DFT results

According to PBEsol, Ge1 Mg1 Mn1 (space group P4/nmm, no. 129) has a room-temperature resistivity of 89 μΩ-cm.

According to HSE06 with spin–orbit coupling, Sn1 Te4 Zr1 (space group Cmc2₁, no. 36) has a S (undoped, 300 K) of 101 μV K⁻¹, a S (undoped, 600 K) of 48 μV K⁻¹ and a S (undoped, 900 K) of 44 μV K⁻¹.

At the r2SCAN with spin–orbit coupling level, free holes in B1 Ca1 N3 Sr2 (space group P4/mmm, no. 123) shows a peak thermoelectric power factor per relaxation time at room temperature of 14 ×10¹⁰ W/(m K² s), a peak thermoelectric power factor per relaxation time at 600 K of 27 ×10¹⁰ W/(m K² s) and a peak thermoelectric power factor per relaxation time at 900 K of 39 ×10¹⁰ W/(m K² s).

At the r2SCAN level, Ca1 Cs1 N3 O6 (space group R3, no. 146) shows a vibrational frequency with the highest IR intensity of 1279 cm^-1, an intensity of the strongest infrared line of 1771 km/mol, a summed IR intensity ΣI_IR of 3514 km/mol and an ωLO,max of 1384 cm^-1.

At the r2SCAN+rVV10 level, As4 Ca3 In2 (space group Pnnm, no. 58) (at 300 K) shows a 50% quantile of the κL-weighted phonon frequency distribution of 43 cm^-1 and a 90% quantile of the κL-weighted phonon frequency distribution of 156 cm^-1.

According to r2SCAN+rVV10, Ba2 Pt1 (space group R-3m, no. 166) has a mean on-site force constant Φii of Ba of 48 N/m and a mean on-site force constant Φii of Pt of 54 N/m.

According to r2SCAN, Ca1 Sn1 Sr1 (space group Pnma, no. 62) has a temperature derivative of thermal pressure in the a direction at room temperature of 1.4 MPa/K, a thermal pressure coefficient along the b axis at room temperature of 1.7 MPa/K and a thermal pressure coefficient along the c axis at room temperature of 1.4 MPa/K.

According to r2SCAN with spin–orbit coupling, Ag3 Hg2 In3 Te8 (space group P-4, no. 81) (remark: The undoped crystal's own electrons and holes change the coefficient by 10 μV/K or more up to 10¹⁸ per cm³ at 300 K, up to 10¹⁹ at 600 K and up to 10¹⁹ at 900 K, and the second set's often at heavier doping and lower temperature too. Those values, of which some even have their sign reversed, hang on the gap, and on giving electrons and holes the same relaxation time. r2SCAN usually makes a gap too narrow. HSE06 gives these bands a gap of 0.48 eV) has a S (undoped, 300 K) of -158 μV K⁻¹, a S (undoped, 600 K) of -102 μV K⁻¹ and a S (undoped, 900 K) of -88 μV K⁻¹.